Calculated properties

[OFR2] MoIr2Rh4Ga (P4/mmm): mean atomic volume = 13.9 Å³/atom
[PET-OMAD-S (machine-learned potential)] HfPtPd2 (P4/mmm): mean atomic volume = 15.6 Å³/atom
[r²SCAN] GaB3P4 (Amm2): mean atomic volume = 14.4 Å³/atom
[HSE] TlIn2WO3F3 (R3): mean atomic volume = 18.6 Å³/atom
[GGA-PBEsol] Y2NiSi2 (C2/m): mean atomic volume = 18.4 Å³/atom
[GGA-PBEsol] YTiIr2Al (I-4m2): mean atomic volume = 18.1 Å³/atom
[MACE-MPA-0 (machine-learned potential)] Sr2Ni3 (P-3m1): mean atomic volume = 24.5 Å³/atom
[SevenNet-l3i5 (machine-learned potential)] CoNi4Si10 (I4/m): mean atomic volume = 13.2 Å³/atom
[r2SCAN+rVV10] AuCu3Al2 (I4_1/amd): mean atomic volume = 13.3 Å³/atom
[SCAN+rVV10] Cd2OSe (I-42d): mean atomic volume = 21.4 Å³/atom
[r²SCAN] Bi3As5Se12 (Pm): mean atomic volume = 28.0 Å³/atom
[r²SCAN] YNi6Ge6 (P6/mmm): mean atomic volume = 13.7 Å³/atom